According to r2SCAN meta-GGA, tetragonal CaLa2Se4 [I-42d] has a ΔHf of -2.33 eV/atom.
According to evGW0, triclinic BaGa2GeSe6 (BGGSe) [P1] has a calculated bandgap of 3.36 eV. As measured, BaGa2GeSe6 (R3) has a band gap of 2.81 eV.
According to r2SCAN meta-GGA, the orthorhombic Ba2MgAs2(010) surface [Ibam] has a specific surface energy of 0.42 J m⁻².
According to r²SCAN+U, NaAlW2O8 [C2/c] has a net magnetization of 0.00 Bohr magnetons per atom.